Simulation summary

Formula, Symmetry, Functional, Remark, Highest phonon wavenumber at q = 0 (without LO–TO splitting) [cm⁻¹]
CuSbCl4, P2/m, DFT-LDA, without LO-TO splitting, 288